Calculated properties

orthorhombic PbHfS₃ [No. 62] (temperature: 300, carriers: electrons, doping: 19) was studied in AMSET, without screening, in r²SCAN with spin-orbit coupling, where its electron mobility at 300 K (AMSET) equals 20 cm² V⁻¹ s⁻¹, its Seebeck coefficient calculated with AMSET at 300 K and an electron concentration of 10¹⁹ cm⁻³ equals -321 μV K⁻¹ and its maximum n-type power factor at 300 K (AMSET) equals 5.9 μW/(cm K²).